Relaxed structures from a DFT study of the aqueous cleavage of the Zn-O bond of Zn(OH)(H2O)2-OZn(OH)(H2O)2 (a cluster model of an oxide of In, Ga, Zn or Sn, such as IGZO or ITO) by water (helped by NH3); 3 further explicit waters, hydrolysis

They can include metastable forms and fragments. Learned potentials proposed many of the starting structures.

An intermediate (21 H, 1 N, 11 O and 2 Zn atoms, singlet), relaxed in B3LYP-D4 in a continuum of water:
35
pbc="F F F"
O -1.595 -3.21 0.575
Zn -1.204 -1.309 0.341
O -2.342 0.105 1.129
O -0.76 -0.755 -1.527
O 0.553 -0.974 1.299
Zn 1.334 0.743 0.725
O -0.359 1.742 1.722
O 0.617 1.369 -1.11
O 0.772 -4.183 -0.048
O 2.911 -0.393 -0.358
N 2.733 1.95 1.6
O -1.153 3.374 -0.456
O -3.353 1.812 -0.577
O 1.498 -2.152 -1.803
H -2.281 -3.502 -0.042
H -1.155 1.137 1.591
H -2.921 -0.211 1.837
H -1.499 -0.789 -2.149
H 0.016 2.142 -0.993
H -0.579 2.531 1.189
H 0.017 0.589 -1.392
H 1.158 -1.706 1.117
H -0.166 -3.877 0.175
H 0.672 -5.07 -0.424
H 2.441 -1.071 -0.927
H 3.42 0.156 -0.974
H 2.313 2.76 2.063
H 3.405 2.31 0.917
H 3.276 1.452 2.311
H -2.016 2.891 -0.569
H -1.272 4.249 -0.854
H -3.017 1.112 0.071
H -3.413 1.359 -1.432
H 0.63 -1.655 -1.806
H 1.316 -2.927 -1.22
